ordered Ge₁.₅Si₁.₅N₄ (space group R3, No. 146), oxygen on the nitrogen site (ON) (next to 3 Ge), 1 in 16 by PBEsol (remark: doubtful) -> total spin moment per cell 0.394 Bohr magnetons, largest local magnetic moment (spin contribution) 0.037 Bohr magnetons
HfSe₄Sn (space group P3̄m1, No. 164), iodine on the selenium site (ISe) (next to 3 Hf), 1 in 16 by TPSS (remark: doubtful) -> total spin moment per cell 0.333 Bohr magnetons, largest local magnetic moment (spin contribution) 0.059 Bohr magnetons